aqueous [Rh(NH3)4(H2O)2]³⁺, octahedral, singlet; B3LYP-D4/C-PCM with no outer waters; shortest ammine–Rh bond length: 2.037 Å; longest rhodium–ammine bond distance: 2.081 Å; Rh–O distance to the aqua ligand: 2.111 Å